Simulation summary

Pa15WN16 (Im-3m) was studied in r²SCAN, where its V/N equals 14.7 A^3/atom.